Cs4LiMn3Br12 in Im-3m by r²SCAN+U+rVV10 → ΔEf -1.6 eV atom⁻¹